wurtzite GaN (P6₃mc, No. 186), substitutional Hg impurity at the Ga site (HgGa), charge 0, spin 1/2, about Cs symmetry, nucleus: N with 3 Ga at 1.90 to 1.92 Å and 1 Hg at 2.18 Å, 3.59 Å from the atom with the most spin, mean of 2 alike by HSE06 hybrid DFT -> isotropic ¹⁴N hfcc 1.44 MHz, ¹⁴N dipolar HFCC A_dip (A∥ = A_iso + 2A_dip) 3.01 MHz, ¹⁴N quadrupole coupling constant e²qQ/h 0.54 MHz, electric field gradient asymmetry parameter 0.39, Voronoi atomic spin population ρ 0.053 electrons, atomic s spin population ρs (PAW sphere) 0.001 electrons